Computed values

α-cristobalite SiO2(101) with 4.9 single silanols per nm², band of the bend of OH bonded to Si (mixed with the Si-O stretch of OH bonded to Si; motion of the slab's own bonds; the lower in wavenumber of 2 such; one mode per cell) at the reacting site before the step O-SiMe3* + WF6 → O-WF5* + SiMe3F (earlier: SiMe3(NMe2) binds at O-H and loses NMe2 as HNMe2), 1.6 nm² cell by DFT (PBEsol) (remark: such values missed their lab check in r2SCAN+rVV10) → harmonic wavenumber 873 cm-1